We ran PBEsol on rescaled r2SCAN geometries on interstitial F in divanadium nitride (space group P-31m) (under 1 bar each of HF and H2, if no compound forms) (remark: not checked against measurements) and found that its log10 of the equilibrium concentration of dissolved F in atoms per host atom at 100 °C is -41.5, its log10 of the equilibrium concentration of dissolved F in atoms per host atom at 400 °C is -25.4 and its log10 of the equilibrium concentration of dissolved F in atoms per host atom at 800 °C is -17.8.

We ran r²SCAN on interstitial F in ruthenium dioxide (space group P42/mnm) (under 1 bar of F2, if no compound forms) (remark: not checked against measurements; run without spin, though r2SCAN would give the crystal moments) and found that its log10 of the equilibrium concentration of dissolved F in atoms per host atom at 100 °C is -28.0, its log10 of the equilibrium concentration of dissolved F in atoms per host atom at 400 °C is -17.2 and its log10 of the equilibrium concentration of dissolved F in atoms per host atom at 800 °C is -12.1.